DFT results

AlV₄S₈ (F-43m, cubic)
functional: HSE06 hybrid DFT
computed minimum direct band gap: 1.39 eV